First-principles data

formula, symmetry, system, functional, remark, result
rhombohedral WTiCSi, "R3m, #160", -, r2SCAN+rVV10, doubtful: it includes the strain energy of another functional's geometry, heat of formation -0.35 eV atom⁻¹
trigonal LaYO3, "P3m1, #156", +0.75% axial strain in the [0001] direction, SCAN, -, electron effective mass 1.00 mₑ
TiOBr, -, ultrathin sheet, GGA-PBEsol, -, work function 4.82 eV
trigonal V4MoCAs4, "P3m1, #156", -, GGA-PBEsol, -, density ρ 7.455 g/cm3; mean NN distance 2.389 Å; lattice constant a 3.105 Å; unit-cell edge length c 16.31 Å; mean first-shell distance at the V site 2.445 Å